{"formula": "polar Pca2₁ orthorhombic Hf0.5Zr0.5O2", "case": "in-plane lattice fixed to the polar phase's (001) plane at 0% biaxial strain, most stable orientation of this phase, one Hf16Zr16O64 special quasirandom structure", "xc": "r2SCAN+rVV10", "mean Bader charge of Hf [e]": 2.73, "mean Bader charge of Zr [e]": 2.69, "mean Bader charge of O [e]": -1.36}